Simulation summary

Formula & System & Method & Remark & net spin moment of the cell at charge -1 [μB] \\
\hline
an In vacancy with added 2 H near the interface of amorphous HfO2 on amorphous In3GaZn2O8 & 3.2 Å into the amorphous In3GaZn2O8 from interface 1 & HSE06 & one site in one model & 0.00 \\